MgCuSTe (P4/mmm), at 1.5 GPa | DFT-r2SCAN | relative volume variation -2.066 %